Calculated properties

According to r2SCAN meta-GGA, Ba₂Pt₄AuGa₃ in P4̄m2 has a cell volume per atom of 21.3 Å^3/atom.